According to scalar-relativistic r2SCAN, an isolated system of one neutral beryllium atom and one neutral cesium atom (spin-polarized (unrestricted), lowest state found) has a number of unpaired electrons (nα − nβ) at r = 0.9 Å of 3, a number of unpaired electrons (nα − nβ) at r = 1 Å of 3, a number of unpaired electrons (nα − nβ) at r = 1.1 Å of 3, a number of unpaired electrons (nα − nβ) at r = 1.2 Å of 3, a number of unpaired electrons (nα − nβ) at r = 1.3 Å of 3 and a number of unpaired electrons (nα − nβ) at r = 1.4 Å of 3.
At the scalar-relativistic r2SCAN level, an isolated pair of neutral As and Hf atoms (lowest electronic state found, spin-unrestricted) shows a number of unpaired electrons (nα − nβ) at r = 0.35 Å of 1, a number of unpaired electrons (nα − nβ) at r = 0.4 Å of 1, a number of unpaired electrons (nα − nβ) at r = 0.45 Å of 1, a number of unpaired electrons (nα − nβ) at r = 0.5 Å of 1, a number of unpaired electrons (nα − nβ) at r = 0.6 Å of 1 and a number of unpaired electrons (nα − nβ) at r = 0.7 Å of 1.
According to scalar-relativistic r2SCAN, an isolated pair of neutral Fe and Cd atoms (lowest electronic state found, spin-unrestricted) has a number of unpaired electrons (nα − nβ) at r = 0.8 Å of 0.00, a number of unpaired electrons (nα − nβ) at r = 0.9 Å of 0.00, a number of unpaired electrons (nα − nβ) at r = 1 Å of 4, a number of unpaired electrons (nα − nβ) at r = 1.1 Å of 4, a number of unpaired electrons (nα − nβ) at r = 1.2 Å of 4 and a number of unpaired electrons (nα − nβ) at r = 1.5 Å of 4.
At the scalar-relativistic r2SCAN level, an isolated pair of neutral He and V atoms (lowest electronic state found, spin-unrestricted) (remark: spin-contaminated, so the true ground state's may differ) shows a number of unpaired electrons (nα − nβ) at r = 0.5 Å of 1.